First-principles data

ZB GaAs, C at an interstitial site, charge 0, spin 1, about Cs symmetry, nucleus: As with 4 Ga at 2.43 to 2.45 Å, 3.48 Å from the atom with the most spin, mean of 4 alike
functional: PBEsol on HSE06 geometries
CQ(⁷⁵As): -11.7 MHz
Voronoi spin population of the atom: 0.034 electrons